the aqueous cleavage of the Si-C bond of SiF3-CH2SiH3 (a cluster model of SiC or SiCO) by HF with H3O⁺ (3 additional explicit water molecules, 1 M preassociated etchant, associative pathway) was studied in ωB97M-V/SMD//B3LYP-D4 (remark: this method missed its lab check), where its Gibbs energy barrier at 25 °C (largest rise from the reactants or any minimum reached first) equals 150.2 kJ/mol and its log10 of the Eyring rate per bond in s⁻¹ (25 °C, 1 mol/L of preassociated etchant) equals -13.5.
the aqueous cleavage of the Si-Si bond of SiH2(NH2)-SiH3 (a cluster model of silicon-rich nitride) by HF2⁻ (extra explicit waters: 3, etchant: 1 M, mechanism: associative) was studied in LC-ωPBE-D3(BJ)/SMD//B3LYP-D4 (remark: this method missed its lab check), where its Gibbs energy barrier at 25 °C (largest rise from the reactants or any minimum reached first) equals 49.2 kJ/mol and its log10 of the Eyring rate per bond in s⁻¹ (25 °C, 1 mol/L of etchant) equals 4.2.
Si(CH2Cl)(CH3)2-OSiH3 (a model compound for silanized oxides or low-k films) undergoing Si–O cleavage by OH⁻ in aqueous medium (extra explicit waters: 3, etchant: 1 M, mechanism: associative) was studied in PBE0-D3(BJ)/SMD//B3LYP-D4 (remark: this method missed its lab check), where its Gibbs energy barrier at 25 °C (largest rise from the reactants or any minimum reached first) equals 70.9 kJ/mol and its log10 of the Eyring rate per bond in s⁻¹ (25 °C, 1 mol/L of etchant) equals 0.4.
HF2⁻-mediated Si–Sn bond scission in the SiGeSn model cluster SiH2(OH)-SnH3 in water (with 3 extra explicit water molecules and 1 M etchant, via a direct route with no adduct, other than the lowest route identified) was studied in DLPNO-CCSD(T)/CBS//B3LYP-D4 plus ωB97M-V/SMD solvation (remark: this method missed its lab check), where its Gibbs energy barrier at 25 °C (largest rise from the reactants or any minimum reached first) equals 68.8 kJ/mol.